Calculated properties

At the r2SCAN+rVV10 level, LaCuSb2 (P4/nmm, tetragonal) shows a ΔEf of -0.84 eV atom⁻¹.
According to r2SCAN+rVV10, P4/mmm NbIr(101) on Pnma germanium selenide (100) (remark: this method failed a lab check: work of separation) has a work per unit area to separate the interface into two free surfaces of 2.01 J/m2.
At the r2SCAN+rVV10 level, Fm-3m gold(110) on P-1 Fe3Al2Si3(001) (remark: this method failed a lab check: work of separation) shows a work per unit area to separate the interface into two free surfaces of 3.29 J/m2.
At the r2SCAN+rVV10 level, Pm-3m ScPt(110) on Fm-3m potassium hydride (100), coincidence cell 2 (remark: this method failed a lab check: work of separation) shows a work per unit area to separate the interface into two free surfaces of 0.634 J/m2.
According to r2SCAN+rVV10, Pm-3m HoMg(110) on Ibam Ba2ZnSb2(010) (remark: this method failed a lab check: work of separation) has a work per unit area to separate the interface into two free surfaces of 0.905 J/m2.
According to r2SCAN+rVV10, Sr2Cu3O5 (Cmmm, orthorhombic) has a ΔEf of -1.75 eV atom⁻¹.
At the r2SCAN+rVV10 level, Fd-3m carbon(111) on P63mc zinc sulfide (0001)A [4H polytype] shows a minimum interfacial distance of 1.90 Å.
At the r2SCAN+rVV10 with HSE06 band edges level, R-3c PrAlO3(0001) on Cmc21 Si2N2O(110) (remark: 4f levels left out) shows a ΔEv (PrAlO3 relative to Si2N2O) of -2.15 eV and a ΔEc (PrAlO3 relative to Si2N2O) of -3.35 eV.
According to HSE06 + spin-orbit coupling, the germanium–Al0.0625Ga0.9375As0.6875P0.125Sb0.1875 heterointerface, coherently strained to (110)-oriented GaAs has a ΔEv (Ge relative to Al0.0625Ga0.9375As0.6875P0.125Sb0.1875) of 0.373 eV, a theoretical band gap of Ge of 0.711 eV and a theoretical band gap of Al0.0625Ga0.9375As0.6875P0.125Sb0.1875 of 1.23 eV.
According to r2SCAN+rVV10 with HSE06 band edges, Mo0.75W0.25Te2 on WSe2 (remark: this method failed a lab check: barrier for holes) has a ΔEv (WSe2 relative to Mo0.75W0.25Te2) of -0.201 eV.
At the r2SCAN level, Ir3Hf deposited on a-ZrO2 (remark: a learned potential made the glass; this method failed a lab check: effective work function on HfO₂) shows an effective work function of the metal on the dielectric of 4.44 eV.
According to r2SCAN+rVV10 with HSE06 band edges, R-3c praseodymium aluminate (11-20) grown on P3121 tellurium(10-10) (remark: 4f levels left out) has a ΔEv (PrAlO3 relative to Te) of -2.88 eV and a ΔEc (PrAlO3 relative to Te) of 2.15 eV.
At the r2SCAN+rVV10 level, F-43m zinc selenide (110) on F-43m boron phosphide (110) shows a work per unit area to separate the interface into two free surfaces of 0.936 J/m2, a minimum interfacial distance of 2.08 Å and an interfacial dipole of -0.922 eV.
According to r2SCAN+rVV10 with HSE06 band edges, the orthorhombic perovskite-structured strontium hafnate (001)/nickel monoaluminide (110) interface has an Ec − EF at the interface of 1.90 eV.
At the r2SCAN+rVV10 level, Fm-3m platinum(100) on Fm-3m hafnium nitride (100) shows a work per unit area to separate the interface into two free surfaces of 4.38 J/m2, a minimum interfacial distance of 2.23 Å and a junction contact potential of 3.65 eV.
According to HSE06 + spin-orbit coupling, In0.1875Al0.625Ga0.1875As/Al0.6875Ga0.3125As0.8125Sb0.1875 on GaAs(001) has a ΔEc (Al0.6875Ga0.3125As0.8125Sb0.1875 relative to In0.1875Al0.625Ga0.1875As) of -0.0683 eV, a ΔEv (In0.1875Al0.625Ga0.1875As relative to Al0.6875Ga0.3125As0.8125Sb0.1875) of -0.246 eV, a theoretical band gap of In0.1875Al0.625Ga0.1875As of 1.83 eV and a theoretical band gap of Al0.6875Ga0.3125As0.8125Sb0.1875 of 1.52 eV.